short-circuited Mo(110)/Hf0.5Zr0.5O2(001)/Mo(110) capacitor with a polar Pca2_1 film, 8 cation planes thick, ordered alloy, bcc Mo strained to fit the film, abrupt single-domain model, polarization counted from cubic fluorite, with La in place of all the outermost cations and 1/2 O removed for each outermost cation at its top interface, at the bottom electrode by r2SCAN+rVV10 (remark: this method missed its lab check; includes any change in the interface's bonding) -> switching-induced shift of the electron injection barrier (P away from minus toward the electrode) 0.08 eV, effective screening length λ_eff 0.007 Å